Simulation summary

| Compound | Symmetry | System | Theory | Remark | Result |
|---|---|---|---|---|---|
| amorphous Ta$_2$O$_5$ surface with OH at an areal density of 4.7 nm⁻² | - | C atom (in C6H15O3Ti; bonded to 3 H and C; one of 4 alike) of the adsorbed product of the step O-Ti(OiPr)3* + H2O → O-Ti(OH)(OiPr)2* + iPrOH (earlier: Ti(OiPr)4 binds at O-H and loses OiPr as iPrOH), surface coverage 0.79 nm⁻² | r²SCAN ΔSCF on r²SCAN+rVV10 geometries | not checked against measurements; one small patch, and a learned potential made the glass; the surface is metastable, as it has a lower form; the product may have lower forms | core-level C 1s binding-energy shift (relative to C bonded to 3 H and C in gaseous Ti(OiPr)4) -0.98 eV; initial-state part of the C 1s shift (relative to C bonded to 3 H and C in gaseous Ti(OiPr)4) -0.20 eV; final-state (screening) part of the C 1s shift (relative to C bonded to 3 H and C in gaseous Ti(OiPr)4) -0.78 eV |
| ZrSiO4 | I41/amd | interstitial H, charge 0, spin 1/2, about C1 symmetry, nucleus: O with 1 Si at 1.61 Å and 2 Zr at 2.21 to 2.22 Å, 2.22 Å from the atom with the most spin | DFT-HSE06 | this charge is never the stable one | principal ¹⁷O hyperfine value (smallest in size) 2.23 MHz; principal ¹⁷O hyperfine value (middle in size) 7.34 MHz; principal ¹⁷O hyperfine value (largest in size) 7.76 MHz; core-polarization part of the isotropic ¹⁷O hyperfine coupling 0.57 MHz |
| ScF$_3$(100) at its fivefold site | - | reaction Sc* + 3 F* + 3 Ga(NMe2)3(g) → Sc vacancy + Sc(NMe2)3(g) + 3 GaF(NMe2)2(g) at a top Sc atom (originally bonded to 5 F), 1.62 nm^2 surface supercell | rev-vdW-DF2//r²SCAN+rVV10 | r2SCAN+rVV10 missed its lab check on which materials etch; includes a rearrangement of the surface; the vacancy's form may be peculiar to r2SCAN+rVV10 | overall reaction energy per atom removed 6.92 eV |
| bulk MnCl2 | R-3m | etch reaction MnCl2(s) + 2 H2O(g) → Mn(OH)2(g) + 2 HCl(g) | rev-vdW-DF2//r²SCAN+rVV10 | only r2SCAN+rVV10 has a lab check's verdict | overall reaction energy per atom removed 3.49 eV |
| sapphire (alumina) | - | Ir interstitial defect, charge 0, spin 1/2, about C1 symmetry, nucleus: O with 3 Al at 1.81 to 1.98 Å and 1 Ir at 2.05 Å, 2.05 Å from the atom with the most spin | DFT-HSE06 | this charge is never the stable one | principal ¹⁷O hyperfine value (smallest in size) -16.6 MHz; principal ¹⁷O hyperfine value (middle in size) -17.4 MHz; principal ¹⁷O hyperfine value (largest in size) -47.0 MHz; core-polarization part of the isotropic ¹⁷O hyperfine coupling 6.76 MHz |
| an extra Co atom in densified amorphous SiO2 | - | charge 0, mean over cells | DFT-r2SCAN | not checked against measurements; the glass is a bond-switching model; an electronic state is unsure | barrier to migrate 10 Å from its lowest site 1.76 eV |
| reaction TiCpCl3* → TiCl3* + (Cp)* on Al-terminated Al3Ti(110) precovered with 7.1 CH3 per nm² | - | cell cross-section 1.4 nm^2 | r²SCAN+rVV10//rev-vdW-DF2 | the same calculation in rev-vdW-DF2 missed its lab check on clean surfaces' barriers; an adsorbed state may be short-lived; the layer has a lower arrangement that the search missed; the program warned about an electronic state; the layer rearranges into a lower form than its reference; the search may have missed a lower arrangement of the layer; the layer is metastable; only an estimate, as no saddle converged | activation barrier from the adsorbed reactant 3.54 eV |
| hydroxylated ($\bar{1}$11) surface of monoclinic HfO$_2$ with 2.3 terminal and 2.3 bridging OH groups per nm² | - | C atom (bonded to 3 H and N) of intact adsorbed MeNH2, surface coverage 0.76 nm⁻² | PBEsol ΔSCF on r²SCAN+rVV10 geometries | not checked against measurements | core-level C 1s binding-energy shift (relative to C bonded to 3 H and N in gaseous MeNH2) -0.46 eV |
| a-In-Ga-O (cation ratio In:Ga = 2:1) | - | O atom (bonded to 2 In and 1 Ga; 2.82 Å from the defect) at an O vacancy (charge +2; the missing O was bonded to 4 In; nearest metals In at 2.1 Å, In at 2.2 Å, In at 2.4 Å, In at 2.7 Å and In at 3.2 Å) | HSE06 on r²SCAN geometries | such values missed their lab check; a learned potential made the glass; the sign means little, as η is near 1 | quadrupole coupling C_Q of ¹⁷O -5.55 MHz |
| beta-silicon nitride | P6$_3$/m | H–vacancy defect pair ($\mathrm{H_{i}}$–$\mathrm{V_{Si}}$), net magnetization 0 μB (q = -1), 1 μB (q = -2), metastable geometry for q = -1 | DFT-HSE06 | a lower electronic state was found; one charge is never the lowest (negative U); such values missed their lab check | relaxation energy (charge -1, from the geometry of charge -2) 0.39 eV; Huang Rhys factor (charge -1, from the geometry of charge -2) 4.9; effective phonon energy (charge -1, along the -1/-2 configuration coordinate) 55 meV; relaxation energy (charge -2, from the geometry of charge -1) 0.43 eV; Huang Rhys factor (charge -2, from the geometry of charge -1) 5.0; effective phonon energy (charge -2, along the -1/-2 configuration coordinate) 65 meV |
| bare MgO(100) | - | ordered monolayer of the amine C10H6F17N (R-NH2 → RNH2*, R = 1H,1H,2H,2H-perfluorodecyl), 2.84 molecules per nm², 1 per cell | rev-vdW-DF2 | - | number of gauche bonds in the tails 1 per cell; mean number of bonds to the surface 1 per molecule; bond length from the molecule's N to the surface's Mg 2.27 Å |
| rutile germanium dioxide | - | W interstitial defect, in the lowest-energy configuration along its migration path | DFT-HSE06 | a rival form or path lies close; the supercell may bias an open shell's anisotropy; not checked against measurements | lowest principal value of the elastic dipole (positive if it expands the crystal) (charge +3, Fermi level at the valence band top) 40.5 eV; middle principal value of the elastic dipole (positive if it expands the crystal) (charge +3, Fermi level at the valence band top) 49.4 eV; highest principal value of the elastic dipole (positive if it expands the crystal) (charge +3, Fermi level at the valence band top) 57.1 eV |